NHN* → NH* + N* on Rh(111); optB88-vdW//rev-vdW-DF2 (remark: the same calculation in rev-vdW-DF2 missed its lab check); barrier height from the adsorbed reactant to the transition state: 1.05 eV
CHCHCHCHCC* → CHCCHCHCC* + H* on Mo(110); r²SCAN+rVV10//rev-vdW-DF2 (remark: the same calculation in rev-vdW-DF2 missed its lab check); barrier height from the adsorbed reactant to the transition state: 0.22 eV
CCHCHCCHCC(a) → CHCHC(a) + CCHCC(a) on the ruthenium (10-15) surface; r²SCAN+rVV10//rev-vdW-DF2 (remark: the same calculation in rev-vdW-DF2 missed its lab check); barrier height from the adsorbed reactant to the transition state: 1.27 eV
Al(C2H5)F* -> Al(C2H5)* + F* on γ-TiAl(110) with Al termination; RPBE//rev-vdW-DF2; barrier height from the adsorbed reactant to the transition state: 0.31 eV
the reaction Ta(N(CH3)2)3(NH3)* → Ta(N(CH3)2)3* + NH3* on N-terminated ε-TaN(10-11); RPBE//rev-vdW-DF2; barrier height from the adsorbed reactant to the transition state: 0.27 eV
reaction Mo((CH3)3CN)(N(CH3)2)2* → Mo(N(CH3)2)2* + (CH3)3CN* on Si-terminated Mo3Si(110); rev-vdW-DF2 (remark: this method missed its lab check); barrier height from the adsorbed reactant to the transition state: 0.79 eV
surface step cyclo[CH(SiI)CHCHCHCH]* → cyclo[CH(Si)CHCHCHCH]* + I* on the Ni-terminated δ-Ni2Si(100) surface, axes b < a < c; rev-vdW-DF2 (remark: this method missed its lab check); barrier height from the adsorbed reactant to the transition state: 0.14 eV
reaction SiH2OCH(CH2N(CH3)2)(CH3)* → dmap* + SiH2* on Ni/Si-terminated NiSi(010) (axes b < a < c), dmap: 1-dimethylamino-2-propoxide; RPBE//rev-vdW-DF2; barrier height from the adsorbed reactant to the transition state: 0.00 eV
CH3O* → HCHO* + H* on the Si-terminated tetragonal MoSi2(112) surface; RPBE//rev-vdW-DF2; barrier height from the adsorbed reactant to the transition state: 1.86 eV
the reaction Pt(MeCp)(CH3)2* → Pt(MeCp)(CH3)* + CH3* on Si-terminated PtSi(011) (axes b < a < c); RPBE//rev-vdW-DF2 (remark: the barrier may be far too high, as the path may not begin at the reactant's lowest pose); barrier height from the adsorbed reactant to the transition state: 0.54 eV
cleavage of hydrogen from surface-bound CH3C(CH2)CH2, with CH3C(CH)CH2 and H both staying adsorbed, on Al3Ta(110) terminated by aluminum; optB88-vdW//rev-vdW-DF2 (remark: the same calculation in rev-vdW-DF2 missed its lab check); barrier height from the adsorbed reactant to the transition state: 1.47 eV
CHCHCCCHCHC(a) → CCHCHC(a) + CHCHC(a) on the iridium (211) surface; rev-vdW-DF2 (remark: this method missed its lab check); barrier height from the adsorbed reactant to the transition state: 1.21 eV
CHNH2* → CNH2* + H* on Cu(111); r²SCAN+rVV10//rev-vdW-DF2 (remark: the same calculation in rev-vdW-DF2 missed its lab check); barrier height from the adsorbed reactant to the transition state: 0.70 eV
decomposition of adsorbed CCCCC to adsorbed CCCC and adsorbed atomic carbon on Si-terminated NiSi2(111); RPBE//rev-vdW-DF2 (remark: the surface itself rearranges); barrier height from the adsorbed reactant to the transition state: 1.88 eV
CH2CHCH2O* → CH2CHCH2* + O* on Co(0001); rev-vdW-DF2 (remark: this method missed its lab check); barrier height from the adsorbed reactant to the transition state: 0.47 eV
the reaction Rh(acac)(CO)* → Rh(acac)* + CO* on Si-terminated MnP-type RhSi(011) (axes b < a < c), acac: acetylacetonate; optB88-vdW//rev-vdW-DF2 (remark: the same calculation in rev-vdW-DF2 missed its lab check); barrier height from the adsorbed reactant to the transition state: 0.95 eV
reaction cyclo[CH(SiCl)CHCHCHCH]* → cyclo[CH(Si)CHCHCHCH]* + Cl* on Si/Ti-terminated C54-TiSi2(131) (axes a < b < c); RPBE//rev-vdW-DF2 (remark: the barrier may be too low, as DFT didn't follow the whole path); barrier height from the adsorbed reactant to the transition state: 0.38 eV
BN(CH3)2* → N(CH3)2* + B* on W(110); RPBE//rev-vdW-DF2; barrier height from the adsorbed reactant to the transition state: 1.29 eV
CCCHCCF* → CCCHCC* + F* on the Al-terminated θ-CuAl2(001) surface; rev-vdW-DF2 (remark: this method missed its lab check); barrier height from the adsorbed reactant to the transition state: 0.40 eV
reaction CN* → C* + N* on Mo/N-terminated β-Mo2N(001); optB88-vdW//rev-vdW-DF2 (remark: the same calculation in rev-vdW-DF2 missed its lab check; a lower path, on which other bonds change too, may exist); barrier height from the adsorbed reactant to the transition state: 1.92 eV
reaction Al(Me-amd)Cl* → AlCl* + Me-amd* on Al-terminated RuAl(100), Me-amd: N,N'-dimethylacetamidinate; rev-vdW-DF2 (remark: this method missed its lab check); barrier height from the adsorbed reactant to the transition state: 0.50 eV
dissociation of SiClN(C(CH3)(NCH3))(CH3)* into Me-amd* and SiCl* on Ru/Si-terminated RuSi(110) (CsCl structure), Me-amd: N,N'-dimethylacetamidinate; RPBE//rev-vdW-DF2; barrier height from the adsorbed reactant to the transition state: 0.63 eV
the reaction CH3NC(CH3)NC* → CH2NC(CH3)NC* + H* on Ni(111); rev-vdW-DF2 (remark: this method missed its lab check); barrier height from the adsorbed reactant to the transition state: 0.78 eV
elementary step *Nb(N(CH3)2)4 → *Nb(N(CH3)2)3 + *N(CH3)2 over the Si-terminated NbSi2 (10-12) facet; optB88-vdW//rev-vdW-DF2 (remark: the same calculation in rev-vdW-DF2 missed its lab check); barrier height from the adsorbed reactant to the transition state: 0.32 eV
dissociation of adsorbed CH3NCH2 into adsorbed CH3NCH and H on the N/Ti-terminated TiN(100) surface; optB88-vdW//rev-vdW-DF2 (remark: the same calculation in rev-vdW-DF2 missed its lab check); barrier height from the adsorbed reactant to the transition state: 1.19 eV; apparent activation barrier, referenced to the gas-phase reactant: 0.06 eV
elementary step Al(CH3)3I* + * → Al(CH3)2I* + CH3* on Al-terminated Al3Ti(110); r²SCAN+rVV10//rev-vdW-DF2 (remark: the same calculation in rev-vdW-DF2 missed its lab check; only an estimate, as no saddle converged); barrier height from the adsorbed reactant to the transition state: 0.42 eV